DFT results

- rhombohedral RbTmO₂(10-14) on top of cubic silicon(111): r2SCAN+rVV10 with HSE06 band edges (remark: 4f levels left out) ΔEv (RbTmO₂ relative to Si) -3.96 eV, ΔEc (RbTmO₂ relative to Si) 0.0426 eV
- orthorhombic ScAlN₂(010) [wurtzite (10-10)] with a β-W(100) overlayer: r2SCAN+rVV10 (remark: this method failed a lab check: work of separation) work of separation 3.33 J/m²
- vertical calcium hydroxide/palladium disulfide heterostructure of monolayers: r2SCAN+rVV10 with HSE06 band edges (remark: this method failed a lab check: barrier for holes) ΔEv (PdS₂ relative to Ca(OH)₂) -0.0129 eV
- Pnma SrHfO3(010) on Pm-3m BaSnO3(100): r2SCAN+rVV10 with HSE06 band edges ΔEv (SrHfO₃ relative to BaSnO₃) 0.0612 eV, ΔEc (SrHfO₃ relative to BaSnO₃) 3.22 eV
- YNi₄Si (130) surface (space group Cmmm), without spin polarization: r2SCAN WF 4.2 eV
- cubic silicon(111) with an enargite-type copper selenophosphate (010) overlayer: r2SCAN+rVV10 shortest nearest-neighbor distance across the interface 2.27 Å
- orthorhombic lead zirconate (001) on top of cubic indium phosphide (100): r2SCAN+rVV10 with HSE06 band edges ΔEv (PbZrO₃ relative to InP) -1.07 eV, ΔEc (PbZrO₃ relative to InP) 1.08 eV
- rhombohedral bismuth telluride (0001) with a cubic indium arsenide (111)A overlayer: r2SCAN+rVV10 shortest nearest-neighbor distance across the interface 2.56 Å, interfacial dipole 0.0822 eV
- Au₃V on an a-ZrO₂ substrate: r2SCAN with HSE06 band edges (remark: a learned potential made the glass; doubtful) barrier height ΦBp 3.50 eV
- P-3m1 TiSe2(0001) on Pnma LaYO3(110): r2SCAN+rVV10 shortest nearest-neighbor distance across the interface 3.18 Å, interfacial dipole 1.05 eV
- aluminum phosphide/In₀.₁₂₅Al₀.₈₇₅As₀.₃₇₅P₀.₆₂₅ interface, strained to AlP (001): HSE06 + SOC ΔEc (In₀.₁₂₅Al₀.₈₇₅As₀.₃₇₅P₀.₆₂₅ relative to AlP) 0.0601 eV, ΔEv (AlP relative to In₀.₁₂₅Al₀.₈₇₅As₀.₃₇₅P₀.₆₂₅) -0.481 eV, theoretical Eg(AlP) 2.25 eV, theoretical Eg(In₀.₁₂₅Al₀.₈₇₅As₀.₃₇₅P₀.₆₂₅) 1.83 eV
- P213 RhSi(100) on P4/nmm PrOI(001): r2SCAN+rVV10 shortest nearest-neighbor distance across the interface 3.12 Å, interfacial dipole 0.790 eV
- Fm-3m NiSi2(111) on Fm-3m CoSi2(111), fit 2: r2SCAN+rVV10 work of separation 2.18 J/m², shortest nearest-neighbor distance across the interface 2.26 Å, contact potential difference -0.641 eV
- cubic sodium chloride (100) with a tetragonal barium tungstate (001) overlayer: r2SCAN+rVV10 work of separation 0.607 J/m², shortest nearest-neighbor distance across the interface 2.30 Å, interfacial dipole 0.245 eV
- a-SiO₂/a-HfO₂ interface with Mo–Ac oxide interlayer (cation ratio 75:25): r2SCAN (remark: a learned potential made the glass) Vth shift -0.342 V, extra thickness 4.20 Å, formation energy per cation from the crystalline oxide -0.526 eV
- tetragonal tin dioxide (100) with a triclinic Te₃SeO₈(001) overlayer: r2SCAN+rVV10 work of separation 0.349 J/m², shortest nearest-neighbor distance across the interface 2.16 Å, interfacial dipole -1.44 eV
- monoclinic ScAl₃N₄(010) [wurtzite (11-20)] on top of rhombohedral aluminum carbide (0001): r2SCAN+rVV10 with HSE06 band edges ΔEv (ScAl₃N₄ relative to Al₄C₃) -1.32 eV, ΔEc (ScAl₃N₄ relative to Al₄C₃) 1.58 eV
- tetragonal SrAu₂O₄(110) with an orthorhombic titanium digermanide (010) overlayer: r2SCAN+rVV10 (remark: this method failed a lab check: work of separation) work of separation 3.59 J/m²
- hexagonal tungsten disulfide (0001) with a rhombohedral magnesium titanate (0001) overlayer: r2SCAN+rVV10 work of separation 0.460 J/m², shortest nearest-neighbor distance across the interface 2.69 Å, interfacial dipole -0.172 eV
- La3Cu4Si4 (space group Immm): r2SCAN theoretical density 6.09 g/cc, energy relative to the most stable decomposition products -6 meV/atom, cohesive energy Ec 4.84 eV/atom, DOS(EF) 0.39 per eV per atom
- cubic cadmium telluride (110) on top of tetragonal Ag₂BaGeS₄(001): r2SCAN+rVV10 with HSE06 band edges ΔEv (CdTe relative to Ag₂BaGeS₄) 0.00817 eV, ΔEc (CdTe relative to Ag₂BaGeS₄) -0.327 eV
- rhombohedral barium hexafluorostannate (10-10) with a cubic lanthanum antimonide (100) overlayer: r2SCAN+rVV10 (remark: this method failed a lab check: work of separation) work of separation 0.625 J/m²
- CuPd(110)–Hf-ended strontium hafnate (010) (orthorhombic perovskite type) interface: r2SCAN+rVV10 with HSE06 band edges barrier height ΦBn 2.90 eV
- monoclinic Pt₃Si(110)/cubic barium selenide (100) interface: r2SCAN+rVV10 with HSE06 band edges (remark: this method failed a lab check: a barrier's change between two metals on one substrate) barrier height ΦBn 0.845 eV, barrier height ΦBp 1.82 eV
- kagome CoSn(20-21) with a tetragonal Hf₅Te₄(110) overlayer: r2SCAN+rVV10 work of separation 1.26 J/m², shortest nearest-neighbor distance across the interface 2.41 Å, contact potential difference -1.14 eV
- perovskite yttrium scandate (001) on top of orthorhombic antimony trisulfide (100): r2SCAN+rVV10 with HSE06 band edges ΔEv (YScO₃ relative to Sb₂S₃) -1.44 eV, ΔEc (YScO₃ relative to Sb₂S₃) 3.08 eV
- tetragonal palladium(II) selenide (100) on top of antifluorite magnesium silicide (111): r2SCAN+rVV10 with HSE06 band edges ΔEv (PdSe relative to Mg₂Si) -0.452 eV, ΔEc (PdSe relative to Mg₂Si) -0.0813 eV
- rhombohedral Bi₂Te₂S(0001) on top of ferroelectric orthorhombic hafnium oxide (100): r2SCAN+rVV10 with HSE06 band edges ΔEv (Bi₂Te₂S relative to HfO₂) 3.08 eV, ΔEc (Bi₂Te₂S relative to HfO₂) -2.73 eV
- orthorhombic ZrPtGe(001) with a body-centered tetragonal indium(101) overlayer: r2SCAN+rVV10 work of separation 2.30 J/m², shortest nearest-neighbor distance across the interface 2.65 Å, contact potential difference -0.822 eV
- chalcopyrite silver gallium telluride (101) on top of cubic magnesium germanide (110): r2SCAN+rVV10 with HSE06 band edges ΔEv (AgGaTe₂ relative to Mg₂Ge) -0.481 eV, ΔEc (AgGaTe₂ relative to Mg₂Ge) 0.157 eV
- tetragonal copper indium diselenide (101) with a tetragonal germanium dioxide (110) overlayer: r2SCAN+rVV10 work of separation 0.839 J/m², shortest nearest-neighbor distance across the interface 2.26 Å, interfacial dipole 0.629 eV
- cubic rubidium sulfide (111) with a β-Ta₂N(0001) overlayer: r2SCAN+rVV10 shortest nearest-neighbor distance across the interface 2.52 Å, interfacial dipole 4.21 eV